Calculated properties

According to r²SCAN with HSE06 band edges, interstitial Si in Zn2SnO4 [P4122] (remark: a lower state may be missing; a further charge may be stable) has a q_min (lowest stable charge state) of 3 e.
According to DFT-HSE06, interstitial W in rhombohedral LaAlO3 [R-3c] (remark: a lower state may be missing; this method missed its lab check) has a q_min (lowest stable charge state) of -1 e.
According to DFT-HSE06, an interstitial oxygen atom (O_i) in cubic ordered AlSb0.125As0.875 [No. 216] (an ordered alloy) (remark: a lower state may be missing; a further charge may be stable; this method missed its lab check) has a q_min (lowest stable charge state) of -2 e.
At the DFT-HSE06 level, a hafnium-on-lanthanum substitution (Hf_La) in bixbyite La2O3 (on the 8a site with 6 O neighbours at a mean 2.45 Å) (remark: this method missed its lab check) shows a q_min (lowest stable charge state) of 0.00 e.
At the DFT-HSE06 level, a rhodium-on-carbon substitution (Rh_C) in orthorhombic Si2CN4 [No. 41] (remark: the carriers may be the host's own; a charge may not be stable) shows a q_min (lowest stable charge state) of -3 e.
At the DD-RSH-CAM level, Mn on In's site in wurtzite InN [P63mc] (remark: a further charge may be stable; this method missed its lab check) shows a q_min (lowest stable charge state) of 0.00 e.
According to DFT-HSE06, Cd on Mo's site in 2H-MoSe2 [P63/mmc] (remark: a charge may not be stable) has a q_min (lowest stable charge state) of -2 e.
At the DFT-HSE06 level, an interstitial cobalt atom (Co_i) in monoclinic Al7BN8 [No. 8] (an ordered alloy) (remark: a lower state may be missing; this method missed its lab check) shows a q_min (lowest stable charge state) of -1 e.
According to r²SCAN with HSE06 band edges, interstitial Cr in wurtzite BeO [P63mc] (remark: a lower state may be missing; a further charge may be stable) has a q_min (lowest stable charge state) of -4 e.
At the DD-RSH-CAM level, interstitial Mn in tetragonal PbTiO3 [P4mm] (remark: a lower state may be missing; a further charge may be stable; this method missed its lab check) shows a q_min (lowest stable charge state) of 0.00 e.
According to r²SCAN with HSE06 band edges, an iridium-on-tellurium substitution (Ir_Te) in alpha-TeO2 [No. 92] (remark: a further charge may be stable; the carriers may be the host's own; a charge may not be stable) has a q_min (lowest stable charge state) of -5 e.
At the DD-RSH-CAM level, interstitial B in Ga7AlAs8 [F-43m] (an ordered alloy) (remark: a lower state may be missing; this method missed its lab check) shows a q_min (lowest stable charge state) of -1 e.
According to r²SCAN with HSE06 band edges, C on Al's site in InAl3As4 [P-43m] (an ordered alloy) (remark: a charge may not be stable; this method missed its lab check) has a q_min (lowest stable charge state) of -2 e.
According to DD-RSH-CAM, a barium-on-aluminum substitution (Ba_Al) in zinc-blende AlP (remark: a further charge may be stable; this method missed its lab check) has a q_min (lowest stable charge state) of -1 e.
According to DFT-HSE06, an interstitial iron atom (Fe_i) in ordered Hf0.5Zr0.5O2 [No. 4] (an ordered alloy) (remark: a lower state may be missing; this method missed its lab check) has a q_min (lowest stable charge state) of -2 e.
At the DFT-HSE06 level, interstitial Ta in monoclinic ZrO2 [P21/c] (remark: a lower state may be missing; this method missed its lab check) shows a q_min (lowest stable charge state) of -1 e.
According to r²SCAN with HSE06 band edges, interstitial F in MgZnO2 [Pmc21] (an ordered alloy) (remark: a lower state may be missing) has a q_min (lowest stable charge state) of -1 e.
According to DFT-HSE06, a gold-on-aluminum substitution (Au_Al) in tetragonal ordered AlSb0.5As0.5 [No. 115] (an ordered alloy) (remark: a charge may not be stable) has a q_min (lowest stable charge state) of -2 e.
At the r²SCAN with HSE06 band edges level, a rhenium-on-gallium substitution (Re_Ga) in 3C-GaP (remark: a charge may not be stable) shows a q_min (lowest stable charge state) of -2 e.
According to r²SCAN with HSE06 band edges, a gold-on-yttrium substitution (Au_Y) in monoclinic YAl3N4 [No. 8] (an ordered alloy) has a q_min (lowest stable charge state) of -2 e.
According to r²SCAN with HSE06 band edges, an interstitial arsenic atom (As_i) in cubic ordered Ga0.75Al0.25P [No. 215] (an ordered alloy) (remark: a lower state may be missing; a further charge may be stable) has a q_min (lowest stable charge state) of -1 e.
At the DD-RSH-CAM level, a germanium-on-gallium substitution (Ge_Ga) in luzonite Ga0.75Al0.25As (an ordered alloy) (remark: a charge may not be stable; this method missed its lab check) shows a q_min (lowest stable charge state) of -1 e.
According to r²SCAN+rVV10 with HSE06 band edges, Rh on Cd's site in wurtzite CdSe [P63mc] has a q_min (lowest stable charge state) of 0.00 e.
At the r²SCAN with HSE06 band edges level, an interstitial titanium atom (Ti_i) in zinc-blende ZnS (remark: a lower state may be missing; a further charge may be stable; the guest may have taken a host atom's site) shows a q_min (lowest stable charge state) of 0.00 e.
At the r²SCAN with HSE06 band edges level, a cerium-on-zinc substitution (Ce_Zn) in cubic ordered ZnSe0.25S0.75 [No. 215] (an ordered alloy) (remark: not checked against measurements) shows a q_min (lowest stable charge state) of 0.00 e.
At the DFT-HSE06 level, a rhenium-on-aluminum substitution (Re_Al) in monoclinic ordered Ga0.125Al0.875N [No. 8] (an ordered alloy, on the 4b site with 4 N neighbours at a mean 1.89 Å) shows a q_min (lowest stable charge state) of -2 e.
According to r²SCAN with HSE06 band edges, Pt on Li's site in ferroelectric LiTaO3 [R3c] (remark: a further charge may be stable) has a q_min (lowest stable charge state) of -1 e.
At the DD-RSH-CAM level, an interstitial cobalt atom (Co_i) in rhombohedral Pb2ZrTiO6 [No. 160] (remark: a lower state may be missing; a further charge may be stable; this method missed its lab check) shows a q_min (lowest stable charge state) of -1 e.
According to r²SCAN+rVV10 with HSE06 band edges, an interstitial palladium atom (Pd_i) in cristobalite-like GeSe2 [No. 122] (remark: a lower state may be missing; a further charge may be stable) has a q_min (lowest stable charge state) of 0.00 e.
At the DD-RSH-CAM level, an interstitial silver atom (Ag_i) in cubic ordered Mg0.75Cd0.25Te [No. 215] (an ordered alloy) (remark: a lower state may be missing; the guest may have taken a host atom's site; this method missed its lab check) shows a q_min (lowest stable charge state) of -1 e.
At the DD-RSH-CAM level, Pd on Sc's site in ScAl7N8 [Cm] (an ordered alloy) shows a q_min (lowest stable charge state) of -3 e.
According to DFT-HSE06, a rhenium-on-cadmium substitution (Re_Cd) in zinc-blende CdTe (remark: a further charge may be stable) has a q_min (lowest stable charge state) of 0.00 e.